Calculated properties

- bare Mo(110) vs. a-Ta2O5 (4.7 OH/nm²), initial uptake of MoCl5 with no inhibitor, precursor supplied at 10 Pa: transition-state theory on optB88-vdW//r2SCAN+rVV10 (no better than guessing on published processes) (remark: r2SCAN+rVV10 missed its lab check on sticking probabilities; first steps on ideal surfaces, not a film's selectivity; one patch of a glass that a learned potential made; the slab has a lower form; this approach missed its lab check on selectivity; uptake on Mo(110) may be too high; uptake on Ta2O5 may be too high) log10 of the ratio of the uptake rate on Mo(110) to that on Ta2O5 at 250 °C 0.0, log10 of the ratio of the uptake rate on Mo(110) to that on Ta2O5 at 400 °C 0.0, log10 of the ratio of the uptake rate on Mo(110) to that on Ta2O5 at 550 °C 0.0